crystal	symmetry	system	functional	remark	result
ordered Mg₀.₂₅Zn₀.₇₅S₀.₇₅Te₀.₂₅	Amm2, orthorhombic	-	DFT (PBEsol)	-	polycrystalline shear modulus in the Voigt-Reuss-Hill approximation 25.78 GPa; E_VRH 68.17 GPa; maximum phonon frequency at Γ (simulation cell) 325.1 cm^-1; Poisson's ratio (Voigt–Reuss–Hill average) 0.322; vL (polycrystal) 4.859 km s⁻¹; aggregate shear-wave velocity VS 2.489 km s⁻¹
RaAl₂Br₆	R3, rhombohedral	lattice fixed to that of RaGa₂Br₆	HSE06+D3(BJ)	-	theoretical energy gap 4.29 eV
ordered CuIn₀.₅Ga₀.₅Te₂	I-42m, tetragonal	-	HSE06 hybrid DFT	-	volume per atom 29.1 Å³/atom
SrPdO₃	C2/m, monoclinic	+2% (010) biaxial strain, out-of-plane dimension fixed	r2SCAN meta-GGA	-	E_strain 8.490 meV per atom; avg. in-plane stress (+ = tension) 4.793 GPa
ZnAl₄Sb₄S	R3m, rhombohedral	under +2.25% shear between [0001] and [1-100]	HSE06 hybrid DFT	-	wavenumber of the lowest-lying optical phonon at the Brillouin zone centre (negative if imaginary) 38.64 cm^-1
Na3ClF2	P-3m1	-	r2SCAN meta-GGA	without LO-TO splitting	maximum zone-center phonon frequency (no LO-TO splitting) 327 cm^-1
NiPt₂	I4/mmm, tetragonal	-	HSE06 hybrid DFT	-	theoretical energy gap 0.00 eV
RbNbO₃	R3m, rhombohedral	lattice fixed to that of KNbO₃	HSE06 hybrid DFT	-	theoretical direct gap Eg,dir 4.429 eV
YRh₂NiB	P4/mmm, tetragonal	uniaxial strain ε = -1% along [100]	r2SCAN-L	-	volume per atom 14.0 Å³/atom
PdSn2	Fm-3m	+3% uniaxial strain along [001]	r2SCAN meta-GGA	without LO-TO splitting	maximum zone-center phonon frequency (no LO-TO splitting) 138 cm^-1
Sn₄Pb₂SiC	I-4, tetragonal	-	DFT (PBEsol)	-	bulk modulus 52 GPa
Ga4AlP2N2Sb	Imm2	-	HSE06 hybrid DFT	-	volume per atom 17.3 Å³/atom
ordered Al₂Se₀.₅S₂.₅	P1, triclinic	-	PET-OMAD-S+D3(BJ) (machine-learned potential)	-	bulk modulus 40 GPa
PtPbF₆	R-3, rhombohedral	lattice fixed to that of NiPbF₆	HSE06 hybrid DFT	-	theoretical energy gap 4.16 eV
Mg2Pd2Al	Immm	-	MACE-MPA-0 (machine-learned potential)	-	bulk modulus 80 GPa
HfIr₂Ga	I4/mmm, tetragonal	-	vdW-DF	-	N(E) within ~0.2 eV of EF 0.224 states/eV per atom; average vF 8.814 10⁵ m/s